Gd3 In1 O6(111) surface in Ia-3, #206 by r2SCAN → E_surf 0.92 J m-2
Ag2 Mo3 O16 Te3(110) surface in C2, #5 by r2SCAN → E_surf 0.22 J m-2
In3 Ni2(01-12) surface in P-3m1, #164, NM calculation by r2SCAN → E_surf 1.18 J m-2
Fe3 Ge1 Ta2(10-11) surface in P63/mmc, #194 by r2SCAN → E_surf 2.72 J m-2
Ho2 Ru1 Zn3(01-15) surface in R-3m, #166 by r2SCAN → E_surf 1.52 J m-2
Ge1 Nd1 Si1(105) surface in Imma, #74 by r2SCAN → E_surf 0.55 J m-2
B3 Bi1 Cd4 O10(001) surface in Cm, #8 by r2SCAN → E_surf 0.76 J m-2
B1 N3 Ti6(10-2) surface in P21/m, #11 by r2SCAN → E_surf 2.29 J m-2